First-principles data

* Cs2RbRhO6 (Fm-3m), +1% biaxial strain in the (001) plane: r2SCAN meta-GGA mass per unit volume 4.691 g/cm³, average nearest-neighbour interatomic distance 2.225 Å, minimum first-shell distance around Rb 2.709 Å, distance from rubidium to the furthest atom in its first coordination sphere 2.764 Å, out-of-plane strain ε_⊥ for the (001) orientation -0.332 %
* cubic ZrWMn₄ (F4̄3m, no. 216): r2SCAN meta-GGA mass per unit volume 10.49 g/cm³, average nearest-neighbour interatomic distance 2.533 Å, length of lattice vector a 6.792 Å, Zr-site bond length averaged over the 16 nearest neighbours 2.846 Å
* orthorhombic VB₄ (Immm, no. 71): DFT (PBEsol) mass per unit volume 4.048 g/cm³, average nearest-neighbour interatomic distance 1.840 Å, length of lattice vector a 2.876 Å, unit cell dimension b 4.827 Å, c-axis lattice parameter 5.565 Å, V-site bond length averaged over the 12 nearest neighbours 2.199 Å
* hexagonal TaFeAs (P6̄2m, no. 189): DFT (PBEsol) mass per unit volume 12.66 g/cm³, average nearest-neighbour interatomic distance 2.436 Å, length of lattice vector a 6.174 Å, c-axis lattice parameter 3.714 Å, Ta-site bond length averaged over the 15 nearest neighbours 2.875 Å
* orthorhombic TiRh₆Al₅ (Cmmm, no. 65): r2SCAN meta-GGA mass per unit volume 8.209 g/cm³, average nearest-neighbour interatomic distance 2.587 Å, length of lattice vector a 4.230 Å, unit cell dimension b 12.68 Å, c-axis lattice parameter 6.037 Å, d_avg (Rh site to first-shell neighbours) 2.678 Å
* orthorhombic Y₄SnPTe₂ (Cmmm, no. 65), P2/m order with 62% unlike pairs: r2SCAN meta-GGA mass per unit volume 5.682 g/cm³, average nearest-neighbour interatomic distance 2.977 Å
* tetragonal InAl₄N₂P₃ (I4̄m2, no. 119): r2SCAN meta-GGA mass per unit volume 3.451 g/cm³, average nearest-neighbour interatomic distance 2.148 Å, length of lattice vector a 3.631 Å, c-axis lattice parameter 25.09 Å, In-site bond length averaged over the 4 nearest neighbours 2.465 Å
* cubic Cr (chromium) (Im3̄m, no. 229), +1% biaxial strain in the (001) plane: r2SCAN meta-GGA mass per unit volume 7.591 g/cm³, average nearest-neighbour interatomic distance 2.454 Å, minimum first-shell distance around Cr 2.454 Å, distance from chromium to the furthest atom in its first coordination sphere 2.454 Å, out-of-plane strain ε_⊥ for the (001) orientation -0.564 %; vs experiment: unstrained Cr (bcc, Im-3m): density 7.19 g/cm³ (293 K)